Computed values

HSE06 run on MgTi2Pd9 (P4/mmm), V_Pd (q = 0) (site 3 of 4), 48 atoms/cell finished: density of states within about 0.4 eV of the Fermi level = 0.312 states/eV per atom
PBEsol run on HfZr3Sb2As2 (P3m1) finished: density of states within about 0.4 eV of the Fermi level = 0.305 states/eV per atom
r2SCAN+SOC run on La3RhIn3Si2 (P31m), Pb_In, site fraction 1/9 finished: density of states within about 0.4 eV of the Fermi level = 0.433 states/eV per atom
SCAN run on Hf4SSe5Te2 (P3m1), V_Hf (q = 0) (site 2 of 4), 36 atoms/cell finished: density of states within about 0.4 eV of the Fermi level = 0.118 states/eV per atom
SOGGA run on nickel diselenide (NiSe2) (I41/amd) finished: density of states within about 0.4 eV of the Fermi level = 0.534 states/eV per atom
r2SCAN+D3(BJ) run on D019 WIr3 (P63/mmc), Cu_W, site fraction 1/6 finished: density of states within about 0.4 eV of the Fermi level = 0.530 states/eV per atom
HSE06 run on IrPdCoNiSi2 (Pmm2) finished: density of states within about 0.4 eV of the Fermi level = 0.432 states/eV per atom, energy of mixing from IrPdNi2Si2 and IrPdCo2Si2 in the P4mm structure = 110.4 meV/atom
PBEsol run on La3SnO3 (P-1), As_O (site 3 of 3), site fraction 1/12 finished: density of states within about 0.4 eV of the Fermi level = 0.227 states/eV per atom